Computed values

We ran SCAN on KAgCu2Br4 (I222) and found that its computed E_g (direct) is 2.589 eV.